Simulation summary

SnSeS in P6₃mc was studied in r2SCAN+rVV10, where its mean Bader basin volume (Sn) equals 15.6 Å³, its mean Bader basin volume (Se) equals 30.3 Å³ and its mean Bader basin volume (S) equals 28.0 Å³. Within r2SCAN, LaYAuZn in P4mm is found to have a mean Bader basin volume (La) of 24.5 Å³, a mean Bader basin volume (Y) of 16.4 Å³, a mean Bader basin volume (Au) of 31.0 Å³ and a mean Bader basin volume (Zn) of 26.7 Å³. CaAl₂Te₄ in P4/nbm was studied in r2SCAN+rVV10, where its mean Bader basin volume (Ca) equals 16.1 Å³, its mean Bader basin volume (Al) equals 7.9 Å³ and its mean Bader basin volume (Te) equals 46.1 Å³. Within r2SCAN, LaGaO3 in Imma is found to have a mean Bader basin volume (La) of 17.3 Å³, a mean Bader basin volume (Ga) of 6.6 Å³ and a mean Bader basin volume (O) of 11.7 Å³. Within r2SCAN, ScHf₂Pd₃ in P4/mmm is found to have a mean Bader basin volume (Sc) of 11.4 Å³, a mean Bader basin volume (Hf) of 14.0 Å³ and a mean Bader basin volume (Pd) of 23.3 Å³. ordered Ag₂Te₀.₅S₀.₅ in C2/c was studied in r2SCAN, where its mean Bader basin volume (Ag) equals 21.0 Å³, its mean Bader basin volume (Te) equals 30.6 Å³ and its mean Bader basin volume (S) equals 21.4 Å³. Yb₂GaAsO₆ in C2/m was studied in r2SCAN, where its mean Bader basin volume (Yb) equals 13.4 Å³, its mean Bader basin volume (Ga) equals 7.0 Å³, its mean Bader basin volume (As) equals 7.3 Å³ and its mean Bader basin volume (O) equals 11.7 Å³. Ce₂NiGa₁₀ in I4/mmm was studied in r2SCAN, where its mean Bader basin volume (Ce) equals 22.2 Å³, its mean Bader basin volume (Ni) equals 14.7 Å³ and its mean Bader basin volume (Ga) equals 18.3 Å³. Nb₂AlB₆ in P6/mmm was studied in r2SCAN, where its mean Bader basin volume (Nb) equals 11.7 Å³, its mean Bader basin volume (Al) equals 4.2 Å³ and its mean Bader basin volume (B) equals 8.9 Å³. ThZn4Ga3 in P4/mmm was studied in r2SCAN, where its mean Bader basin volume (Th) equals 24.0 Å³, its mean Bader basin volume (Zn) equals 16.2 Å³ and its mean Bader basin volume (Ga) equals 18.5 Å³. Zr₄Co₄Si₇ in I4/mmm was studied in r2SCAN, where its mean Bader basin volume (Zr) equals 13.7 Å³, its mean Bader basin volume (Co) equals 12.3 Å³ and its mean Bader basin volume (Si) equals 15.0 Å³. Within r2SCAN, ZrMnIr₂ in P4/mmm is found to have a mean Bader basin volume (Zr) of 11.6 Å³, a mean Bader basin volume (Mn) of 10.8 Å³ and a mean Bader basin volume (Ir) of 20.4 Å³.